Calculated properties

r2SCAN+rVV10 gives monoclinic BOF in Cm a computed volume deformation potential of the minimum direct band gap of 0.43 eV and a bulk modulus B of 17.9 GPa.
DFT (r2SCAN) predicts that β-LaSc3(BO3)4 in R32 has a computed volume deformation potential of the minimum direct band gap of -5.88 eV and a bulk modulus B of 153 GPa.
DFT (r2SCAN) gives monoclinic VO(AsO4) in P21/c a computed volume deformation potential of the minimum direct band gap of -0.58 eV.
r2SCAN+rVV10 predicts that Bi3ScS6 in R-3 has a computed volume deformation potential of the minimum direct band gap of 4.12 eV and a bulk modulus B of 55.5 GPa.
DFT (r2SCAN) predicts that Ba3Hf2O7 in I4/mmm has a computed volume deformation potential of the minimum direct band gap of -0.47 eV and a bulk modulus B of 134 GPa.
r2SCAN+U gives triclinic Li2NiW2O8 in P-1 a computed volume deformation potential of the minimum direct band gap of 0.49 eV, a log-log slope of magnetic moment versus volume of 0.02 and a bulk modulus B of 125 GPa.
r2SCAN+rVV10 predicts that tetragonal Ag4HfTe4 in I-42m has a computed volume deformation potential of the minimum direct band gap of -0.79 eV and a bulk modulus B of 43.2 GPa.
DFT (r2SCAN) gives monoclinic Ba2AgWO6 in C2/m a computed volume deformation potential of the minimum direct band gap of 0.80 eV, a log-log slope of magnetic moment versus volume of 0.30 and a bulk modulus B of 110 GPa.
r2SCAN+rVV10 predicts that RbSrBr2Cl in Cmcm has a computed volume deformation potential of the minimum direct band gap of -2.51 eV and a bulk modulus B of 21.1 GPa.
DFT (r2SCAN) predicts that tetragonal CaMgSi2P4 in I-4 has a computed volume deformation potential of the minimum direct band gap of -0.17 eV and a bulk modulus B of 46.7 GPa.
r2SCAN+rVV10 gives trigonal BaTaNbS6 in P3 a computed volume deformation potential of the minimum direct band gap of 1.62 eV and a bulk modulus B of 28.6 GPa.
DFT (r2SCAN) predicts that monoclinic CsC4O2N2H3S in C2/m has a computed volume deformation potential of the minimum direct band gap of 2.26 eV and a bulk modulus B of 10.0 GPa.
r2SCAN+U gives rhodonite (MnSiO3) in P-1 a computed volume deformation potential of the minimum direct band gap of -0.20 eV, a log-log slope of magnetic moment versus volume of 0.05 and a bulk modulus B of 101 GPa. In experiments on MnSiO3 (clinopyroxene P21/c), the bulk modulus is 102 GPa.
r2SCAN+rVV10 gives orthorhombic DySI in Pmmn (remark: 4f levels left out) a computed volume deformation potential of the minimum direct band gap of 2.62 eV and a bulk modulus B of 15.3 GPa.
r2SCAN+U gives Co2InSnO6 in R3 a computed volume deformation potential of the minimum direct band gap of -2.20 eV, a log-log slope of magnetic moment versus volume of 0.98 and a bulk modulus B of 177 GPa.
DFT (r2SCAN) gives rhombohedral BaHfS3 in R-3c a computed volume deformation potential of the minimum direct band gap of 2.05 eV and a bulk modulus B of 80.1 GPa.